Simulation summary

At the r²SCAN level, CrSnO4 [P213] (on the lattice of WSnO4) (remark: without LO-TO splitting) shows a highest phonon wavenumber at q = 0 (without LO–TO splitting) of 924 cm⁻¹.

At the GGA-PBEsol level, MgScZnPt [P4mm, no. 99] shows a bulk modulus K of 85 GPa.

According to r²SCAN, Cr2Ni [Fmmm, no. 69] has a lowest ω_opt(Γ) (< 0 if imaginary) of 93.89 cm⁻¹.

At the GGA-PBEsol level, SrP4 [P21/c, no. 14] shows a lowest ω_opt(Γ) (< 0 if imaginary) of 30.78 cm⁻¹.